According to DFT-PBEsol, AgGeSeF (P4/nmm, #129) (remark: doubtful) has a CBM effective mass of 0.60 m_0.
According to DFT (r2SCAN), SnBaK2I6 (R3, #146) (at 4 GPa) (remark: doubtful) has a CBM effective mass of 2.67 m_0.